Computed values

α-Al2O3 (R-3c), vacancy–F defect pair (V_O–F_O), in the lowest form on its migration path; DFT (r2SCAN) (remark: a rival form or path lies close; a doubtful electronic state; not checked against measurements); lowest principal value of the elastic dipole (positive if it expands the crystal) (charge +1, Fermi level at the valence band top) -5.0 eV; middle principal value of the elastic dipole (positive if it expands the crystal) (charge +1, Fermi level at the valence band top) -1.8 eV; highest principal value of the elastic dipole (positive if it expands the crystal) (charge +1, Fermi level at the valence band top) 5.9 eV
methylated amorphous SiO2 with 2.8 Si-CH3/nm² and 1.4 OH/nm² (model of SiOCH), reaction CF3C2H4SH → C3H4F3S* + H* (by S-H scission, opening one of the surface's Si-O bonds), 1.45 nm² cell; r2SCAN+rVV10 (remark: this method missed its lab check on barriers; one patch of a glass that a learned potential made; the slab may have a lower form); activation barrier (from the adsorbed state) 1.44 eV; transition-state energy (relative to the separated reactants) 0.70 eV